Simulation summary

With r²SCAN, we obtain for W₃Ta₇ (space group C2/m) a volume of 17.3 Å³/atom.